* SiCl₄(a) → SiCl₃(a) + Cl(a) on Si-terminated Mo₃Si(110) predosed to a coverage of 16.3 O atoms/nm², cell cross-section 1.35 nm^2: r²SCAN+rVV10//rev-vdW-DF2 (remark: the same calculation in rev-vdW-DF2 missed its lab check on clean surfaces' barriers; the barrier may be too high, as the path starts above the reactants' lowest state; the surface itself rearranges; counts from the reactant's rearranged layer; the top may be too high, as its layer is in a higher form than the reactant's; the search may have missed a lower arrangement of the layer; may include a further rebuilding of the surface; the barrier may be too low, as DFT didn't follow the whole path; a lower path may have been missed) transition-state energy referenced to the vapour-phase reactant 1.09 eV
* amorphous 1:4:1 indium-gallium-zinc oxide, O atom (bonded to 2 In and 1 Ga at 1.81 to 2.22 Å), defect-free, melt-quenched sample 3: LAK on r²SCAN geometries (remark: such values missed their lab check; a learned potential made the glass) electric quadrupole coupling constant C_Q of the O-17 nucleus 4.06 MHz
* magnesium oxide, B–N complex (B_Mg–N_O), charge state -2, C_4v symmetry: RPBE at r²SCAN's lattice d(B–N) at the defect 1.354 angstrom
* GaEt3 adsorbed on Ge(100)-(2×1), with one Cl on each dimer atom, molecularly adsorbed at 0.78 per nm²: r²SCAN+rVV10 (remark: at best metastable, as a reacted form is lower in r2SCAN+rVV10) Q_Bader(adsorbate), net 0.00 e, VL shift upon adsorption 0.07 eV
* regular Si atom (as a self-trapping site) near the interface of SiO2 on Si3N4, within a-Si₃N₄, 2.4 Å beyond interface 1, first shell of 4 N: r²SCAN (remark: one site in one model; the glass itself may hold the carrier; the same calculation in HSE06 missed its lab check) ε(0/-1) − E_VBM, a-Si₃N₄ 2.61 eV
* an O vacancy near the interface of GeO2 on Ge(001), 1.9 Å into the amorphous GeO2 from interface 1, total charge 0, reaction: Ge-Ge + HF → Ge-F + H-Ge: r²SCAN+rVV10 + transition-state theory with a kT/h prefactor (remark: one path at one site in one model; an end point may not be fully relaxed; not checked against measurements) log10 of the ZPE-corrected forward rate constant in s⁻¹ at 125 °C -7.5, log10 of the ZPE-corrected forward rate constant in s⁻¹ at 400 °C 1.0
* model structure 3 for the SiO₂-on-Si(001) system, Si dangling bond (backed by three Si, a centre of the Pb family) with B in place of the Si (charge 0; 1.2 Å into the Si from the interface; nearest its centre are B at 0.0 Å, Si at 2.0 Å and Si at 2.0 Å) in a stack: PBEsol on HSE06 geometries (remark: atoms' shifts narrowly missed their lab check; one small model of the interface) initial-state Si 2p XPS shift produced by the defect at a single atomic site 3.8 Å from its center 0.02 eV, defect-induced initial-state Si 2p binding-energy shift for one atom 3.9 Å from the defect center (lower-valued of 2 site types at that distance) -0.05 eV, defect-induced Si 2p XPS binding energy shift in the initial-state approximation for the one atom of the higher-valued of 2 types located 3.9 Å from the center of the defect 0.01 eV, initial-state O 1s XPS shift produced by the defect at a single atomic site 4.0 Å from its center -0.05 eV, initial-state Si 2p XPS shift produced by the defect at a single atomic site 4.1 Å from its center -0.02 eV, initial-state O 1s XPS shift produced by the defect at a single atomic site 4.1 Å from its center 0.00 eV
* β-Si3N4 (P63/m), Hf on Si's site next to a vacancy of N, on the N site with 3 Si neighbours at a mean 1.74 Å, net spin 0 μB at charge -1 and 1 μB at charge -2, in a metastable form at charge -1: r²SCAN (remark: such values missed their lab check) FWHM at 0 K of the luminescence from hole capture by a centre of charge -2 0.50 eV
* cobalt (Fm3̄m), interstitial-interstitial C–N complex, supercell: 108 sites, separation: 4.32 Å, shared host neighbors: none, Co neighbors: 6 for C, 6 for N: RPBE on rescaled r²SCAN geometries (remark: not checked against measurements) binding energy Eb (positive values indicate an attractive interaction) -0.035 eV
* amorphous GaZnO_x (Ga/Zn = 1/2), Zn atom (with a share of the trapped electrons; neighbours O at 1.96, 2.00 and 2.17 Å; nearest metal Ga at 2.47 Å; 1.97 Å from the defect) at an O vacancy (charge 0; the missing O was bonded to 1 Ga and 3 Zn; nearest metals Ga at 1.4 Å, Zn at 2.0 Å, Zn at 2.4 Å, Zn at 2.5 Å and Ga at 3.4 Å): LAK ΔSCF on r²SCAN geometries (remark: not checked against measurements; a learned potential made the glass; includes a lasting rearrangement of the glass) EB(Zn 2p) − ⟨EB(Zn 2p, defect-free film)⟩ -0.22 eV
* amorphous InGaZnO4 with 6.9 OH per nm², N atom (in C4H12N2Zr; bonded to 2 C and Zr) of the adsorbed product of the step O-H* + O-Zr(NMe2)3* → (O)2Zr(NMe2)2* + HNMe2 (earlier: Zr(NMe2)4 binds at O-H and loses NMe2 as HNMe2), coverage 0.86 per nm²: HSE06 ΔSCF on r²SCAN+rVV10 geometries (remark: not checked against measurements; one small patch, and a learned potential made the glass; the surface is metastable, as it has a lower form; the product may have lower forms) N 1s binding energy shift with respect to N bound to 2 C and one Zr in gas-phase TDMAZr -0.58 eV
* ordered GeSe₀.₂₅S₀.₇₅ (P1̄), interstitial Si, ordered alloy: HSE closest silicon–sulfur distance, charge state +4 2.14 angstrom, closest silicon–sulfur distance, charge state +2 2.13 angstrom, closest silicon–sulfur distance, charge state -2 2.10 angstrom
* clean NiSi(010) (Pnma setting, b the shortest axis), C atom (bonded to H, C and Co, and to Si of the surface) of intact adsorbed dicobalt hexacarbonyl tert-butylacetylene, adsorbate coverage of 0.44 per nm²: RPBE ΔSCF on r²SCAN+rVV10 geometries (remark: not checked against measurements; the thin slab distorts; the surface is metastable, as it has a lower form; partly dissociated, with a bond stretched by over 18%; a bond of the surface opens) core-level C 1s binding-energy shift (relative to C bonded to H, C and 2 Co in gaseous CCTBA, after adding the adsorbate-free surface's work function) -2.58 eV
* GaF₃(011̄2) surface at a six-coordinate site, reaction GaBr2* + F* + SiBr4(g) → GaBr3* + SiFBr3(g) at a top Ga atom (originally bonded to 6 F), 2.01 nm^2 surface supercell: rev-vdW-DF2//r²SCAN+rVV10 (remark: not checked against measurements; a state may be metastable) energy of reaction for ligand uptake 0.05 eV
* OH-terminated α-cristobalite SiO₂(101) bearing 4.9 single Si–OH groups per square nanometer, Ga atom (in C2H6GaN; bonded to N, and to 2 O of the surface) of the adsorbed product of the step O-Ga(NMe2)2* + H → O-Ga(NMe2)* + HNMe2 (earlier: Ga(NMe2)3 monomer binds at O-H and loses NMe2 as HNMe2), adsorbate coverage of 0.61 per nm²: PBEsol ΔSCF on r²SCAN+rVV10 geometries (remark: not checked against measurements; the product may have lower forms; about the mean of a spin-split line) core-level Ga 2p3/2 binding-energy shift (relative to Ga bonded to 3 N in gaseous Ga(NMe2)3) 0.70 eV
* fluorinated (1̄11) surface of monoclinic HfO₂ with 18.3 F atoms per nm², surface F atom (bonded to 2 Hf; 0.3 Å below the adsorbate-free surface's top heavy atom; one of 2 alike) beside intact adsorbed Si(OEt)4, adsorbate coverage of 0.76 per nm²: r²SCAN+rVV10 (remark: the surface is metastable, as it has a lower form; a bond of the surface opens) smallest bond length d(F–Hf) 2.09 angstrom, d_max(F–Hf) 2.17 angstrom
* Si (Fd-3m), Mn on Si's site at the Lomer edge dislocation, Burgers vector 1/2⟨110⟩, line along ⟨110⟩, glide plane (001), core structure: 5/7 ring, one defect per 15.4 Å of line: dielectric-dependent r²SCAN hybrid on r²SCAN geometries (remark: the same calculation in r2SCAN missed its lab check; may be much too strong, as the cell's other dislocations add to the shear; the crystal between the cell's cores is strongly sheared) binding energy to the dislocation (positive = attractive) for a mid-gap Fermi level, charge state -1 at the core and 0 in the bulk 1.49 eV
* aqueous cleavage of the Si-O bond of SiH(CH₃)₂-OSiH₃ (a cluster model of a silylated oxide or low-k film) by acid hydrolysis with H₃O⁺, 3 added explicit waters, c(etchant) = 1 mol/L, along the associative path: LC-ωPBE-D3(BJ)/SMD//B3LYP-D4 (remark: this method missed its lab check; probably too high, as the hydronium must stay beside the bond) ΔG of the reactant complex vs. separated reactants (25 °C) 42.4 kJ/mol, Gibbs free energy of the intermediate (adduct) relative to the separated reactants at 25 °C 87.3 kJ/mol, Gibbs free energy of the product complex relative to the separated reactants at 25 °C 52.1 kJ/mol
* Si3Ge (P-4m2) with N on 0.521% of the Si sites (1.9×10²⁰ cm⁻³), ordered alloy, periodic array of neutral dopants, site beside 4 Si, at the undoped r2SCAN lattice, site symmetry m, no spin-orbit coupling: TASK on r²SCAN geometries (remark: not checked against measurements) energy of the conduction valley at 0.33 along Γ→Z above the CBM, undoped host 0.254 eV
* VN (P-6m2), dissolved Fe, rich limits set by the pure elements or spontaneous vacancies, ignoring other compounds: RPBE on r²SCAN geometries (remark: the same calculation in r2SCAN missed its lab check; this route is in doubt) equilibrium Ea for N-vacancy-assisted diffusion from the ground-state site, V-rich 5.26 eV, activation energy for N-vacancy-mediated diffusion at equilibrium under N-rich conditions, referenced to the most stable site 11.10 eV
* [Zr(C₂O₄)₂(OH)(H₂O)₃]⁻ anion in water, dodecahedral, singlet, ligand bound by 4 carboxyl O; ligand, in any protonation state: oxalate: ωB97M-V/SMD//B3LYP-D4 with no outer waters E(HOMO) -9.907 eV, orbital energy of the possibly diffuse LUMO 0.659 eV, implicit solvation energy -450.6 kJ/mol, molecular dipole moment referenced to the center of mass 27.41 D
* sapphire (aluminum oxide), Ca–La complex (Ca_Al–La_Al), charge 0, spin 1/2, about C1 symmetry, nucleus: Al with 6 O at 1.80 to 1.99 Å, 1.96 Å from the atom with the most spin: HSE (remark: the isotropic part lacks core polarization) isotropic ²⁷Al HFCC -15.5 MHz, b(²⁷Al) = (A∥ − A_iso)/2 0.55 MHz
* non-polar orthorhombic (Pbcn) HfO2 with La on 3.12% of the cation sites and H on 1.56% of the anion sites, stress-free, one quasi-random Hf31LaO63H cell: r²SCAN+rVV10 effective coordination number of H 2.7, average length of bonds to H 2.080 angstrom
* initial complex formed between Ga(C₂H₅)₂(NH₂) and NH₃ in the gas phase before protolytic cleavage to Ga(C₂H₅)(NH₂)₂ and C₂H₆, multiplicity: singlet: ωB97X-D3(BJ) separation of the hydrogen and carbon atoms between which the reaction forms a bond 3.14 angstrom, Mayer bond order of the H–C bond formed in the reaction 0.00